DFT results

Ca3Mg4In4 (Immm) was studied in r²SCAN, where its temperature coefficient of resistance (TCR) at 300 K equals 0.35 % per K, its electrical resistivity at 77 K equals 6.6 μΩ·cm, its resistivity of a 8 nm nanowire along the most favorable of the three axes at 300 K equals 39 μΩ·cm, its 300 K current-weighted mean free path of conduction electrons equals 6.9 nm, its Drude lifetime τD at T = 300 K equals 10 fs and its Wiedemann–Franz electronic thermal conductivity at 300 K equals 22 W m⁻¹ K⁻¹. Ca2NbMoO6 (P21/c) (at 600 K) was studied in r2SCAN+U, where its upper cut-off frequency enclosing 50% of the integrated spectral thermal conductivity κ(ω) equals 78 cm⁻¹ and its upper cut-off frequency enclosing 90% of the integrated spectral thermal conductivity κ(ω) equals 257 cm⁻¹. Within r2SCAN+SOC, p-type transport in monoclinic Ag3P11 (#8) (remark: The undoped crystal's own electrons and holes change the coefficient by 10 μV/K or more up to 10¹⁸ per cm³ at 900 K, and the second set's often at heavier doping and lower temperature too. Those values hang on the gap, and on giving electrons and holes the same relaxation time. r2SCAN usually makes a gap too narrow. HSE06 gives these bands a gap of 1.44 eV) is found to have a maximum S²σ/τ at 600 K for abs(S) ≥ 100 μV/K of 6.9 ×10¹⁰ W/(m K² s) and a maximum S²σ/τ at 900 K for abs(S) ≥ 100 μV/K of 14 ×10¹⁰ W/(m K² s). Within r²SCAN, trigonal GaAlN2 (#156) is found to have a one-dimensional r.m.s. amplitude of vibration of gallium atoms at 298 K of 0.056 angstrom, a one-dimensional r.m.s. amplitude of vibration of aluminum atoms at 298 K of 0.057 angstrom and a one-dimensional r.m.s. amplitude of vibration of nitrogen atoms at 298 K of 0.060 angstrom.